compound	space group	case	lab value	theory	remark	result
CdZnS2	P3m1	(11-20) slab, 5.9-Å-thick slab	-	HSE06@PBE	-	ionization energy 6.8 eV
Li2CdGeSe4	I-42m	substitutional zinc on the cadmium site, 1 of 5 replaced	-	PBEsol+D3(BJ)-ATM	-	substitution energy -0.1 eV
Pt	-	(110) slab, 9.7-Å-thick slab	-	RPBE+SOC	-	density of states within about 0.2 eV of the Fermi level 1.675 states/eV per atom
ZrN	P63/mmc	P substituting for N, 12.5% P	-	GGA-PBE	doubtful: the k-mesh, or the interpolation on it, may be too coarse	density of states within about 0.4 eV of the Fermi level 0.382 states/eV per atom
HfZr7C8	C2/m	-	-	PET-OMat-S (machine-learned potential)	-	volume 13 Å³ per atom
NbWAlC	P63mc	neutral W vacancy, 32-atom cell, from the pure elements	-	GGA-PBEsol	-	formation energy 1.7 eV
TlGaAlP3	Imm2	-	-	PET-OMAD-S (machine-learned potential)	-	volume 22 Å³ per atom
Ti2BC	P21/m	(010) surface, 9.1 Å film	-	PET-OMat-S (machine-learned potential)	-	surface energy 3.2 J/m²
InGaAlN3	P3m1	(11-20) slab, 4.9-Å-thick slab	-	HSE06@PBE	-	calculated smallest direct gap 1.726 eV
fcc Ir	Fm-3m	neutral H interstitial, 27-atom cell, from the pure elements	-	GGA-PBE	doubtful	formation energy 1.1 eV
InSe	R3m	2D form, 2-layer stack	-	SevenNet-l3i5+D3(BJ) (machine-learned potential)	-	cleavage energy 0.3 J/m²
CoAu3Cu2Sn6	P-3m1	(10-10) slab, 7.2-Å-thick slab	-	r²SCAN	-	calculated band gap 0.0 eV
NbN	I4_1md	substitutional hafnium on the niobium site, 1 of 18 replaced	undoped NbN (phase not stated): band gap 0 eV (a metal, no gap)	GGA-PBEsol	-	calculated widest gap near the Fermi level 0.270 eV; calculated gap between filled and empty levels 0.000 eV
Au3In	-	(100) film, about 7 Å thick, with Co for the outermost Au	-	GGA-PBE	-	density of states within about 0.2 eV of the Fermi level 1.490 states/eV per atom; spin polarisation near the Fermi level -70.49 %; largest spin moment on one atom 1.774 μB
Sb2SSeTe	R3m	neutral selenium monovacancy, 35-atom host supercell	-	LDA	-	calculated gap between filled and empty levels 0.086 eV
ilmenite-type MgGeO3	R-3	(0001) slab, 9.2-Å-thick slab	-	r²SCAN	-	electron affinity 1.6 eV